WC gives Hf$_{2}$TiVO$_{8}$ (P2/m) a maximum local spin moment of 0.978 μ_B.

PBE+U gives GdPtAl (Pnma) a maximum local spin moment of 6.930 μ_B.

PBE+U predicts that Li2AgCrF6 (P21/c) has a maximum local spin moment of 2.920 μ_B.

PBE+U predicts that Ca$_{3}$PtCrO$_{6}$ (C2/c) has a maximum local spin moment of 3.680 μ_B.